| crystal | space group | system | method | remark | DOS near EF (about ±0.4 eV) [states/eV per atom] |
|---|---|---|---|---|---|
| tetragonal Ti-Al compound TiAl3 | I4/mmm | - | DFT (PBEsol) | - | 0.384 |
| orthorhombic yttrium germanide Y5Ge6 | Cmmm | Ga atom occupying a Ge lattice site (9-fold site), 8.33% Ga doping | mBEEF | doubtful: the cells may differ in a second way, such as a distortion that only some of them made, so their differences needn't come from the stated change | 0.425 |
| rhombohedral S9TaTeW4 | R3m | - | TM | - | 0.165 |
| monoclinic zirconium zinc silicide Zr2ZnSi | C2 | - | SOGGA | - | 0.664 |